Al2ZnMo (I4/mmm) by r2SCAN -> average volume per atom 15 Å3/atom